Calculated properties

We ran r²SCAN on ScZrTaB6 (P6mm) and found that its shear modulus is 233 GPa and its tensile modulus is 532 GPa.

We ran r²SCAN+rVV10 on rhombohedral strontium zinc tin nitride (Sr₂Zn₂SnN₄) (R-3m) and found that its shear modulus is 81 GPa and its tensile modulus is 204 GPa.

When BePdF6 (P-1) is calculated with r²SCAN+rVV10, the shear modulus is 26.4 GPa and the tensile modulus is 64.4 GPa.

When hexagonal Gd₂In intermetallic (P6₃/mmc) is calculated with r²SCAN, the shear modulus is 26 GPa and the tensile modulus is 67 GPa.